First-principles data

With r2SCAN+rVV10, we obtain for the SrBi2O4(100) [C2/m]/SiO2(100) [I-42d] interface an interfacial work of separation of 0.43 J/m^2 and an interface dipole potential step ΔV of -1.92 eV. With r2SCAN+rVV10, we obtain for the FePt(101) [P4/mmm]/SiC2N4(111) [Pn-3m] interface (remark: this method failed a lab check: work of separation) an interfacial work of separation of 0.90 J/m^2. With r2SCAN+rVV10, we obtain for the FeB(001) [Pnma]/InPS4(100) [I-4] interface (remark: this method failed a lab check: work of separation) an interfacial work of separation of 1.37 J/m^2. Calculations on the BaCu2S2(100) [Pnma]/AsS2(100) [P21] interface with r2SCAN+rVV10 yield an interfacial work of separation of 0.89 J/m^2 and an interface dipole potential step ΔV of 0.30 eV. With r2SCAN+rVV10, we obtain for Au(111) bonded to γ-LiAlO2-structured LiAlO2(100) (remark: this method failed a lab check: a work of adhesion's change between two substrates) an interfacial work of separation of 0.57 J/m^2, a Wad (capped at 2γ_metal) of 0.57 J/m^2 and a θc of 123 degrees. Calculations on the TaAs(001) [I41md]/Ta2N(10-10) [P-31m] interface with r2SCAN+rVV10 (remark: the work of separation and contact potential missed their lab checks) yield an interfacial work of separation of 2.48 J/m^2, a shortest nearest-neighbor distance across the interface of 2.49 angstrom and a work function difference (TaAs minus Ta2N) of -0.01 eV. Calculations on the NdTe(100) [Fm-3m]/SiO2(001) [P41212] interface with r2SCAN+rVV10 (remark: this method failed a lab check: work of separation) yield an interfacial work of separation of 0.50 J/m^2. Calculations on Pn-3m SiC2N4(111) on Pnma TlAgTe(100) with r2SCAN+rVV10 yield an interfacial work of separation of 0.33 J/m^2. Calculations on TiN(001) bonded to Si3N4(10−10) (α-silicon nitride type) with r2SCAN+rVV10 (remark: this method failed its lab check) yield an interfacial work of separation of 2.02 J/m^2, a Wad (capped at 2γ_metal) of 2.02 J/m^2 and a θc of 89 degrees. With r2SCAN+rVV10, we obtain for the RbHoO2(10-14) [R-3m]/SiO2(110) [I-42d] interface an interfacial work of separation of 1.22 J/m^2 and an interface dipole potential step ΔV of -1.57 eV. Calculations on Im-3m Mo(110) on Pn-3m Cu2O(110) with r2SCAN+rVV10 (remark: this method failed a lab check: work of separation) yield an interfacial work of separation of 2.75 J/m^2. With r2SCAN+rVV10, we obtain for the WC(10-10) [P-6m2]/TaP(001) [I41md] interface (remark: the work of separation and contact potential missed their lab checks) an interfacial work of separation of 3.90 J/m^2 and a work function difference (WC minus TaP) of 0.88 eV.